{"compound": "wurtzite AlN", "system": "Na-for-Al substitution, charge -1, spin 1/2, about Cs symmetry, nucleus: N with 3 Al at 1.88 to 1.91 Å and 1 Na at 2.22 Å, with the most spin", "method": "r2SCAN on HSE06 geometries", "¹⁴N nuclear quadrupole coupling constant [MHz]": 4.73, "local spin population from Voronoi analysis [electrons]": 0.696}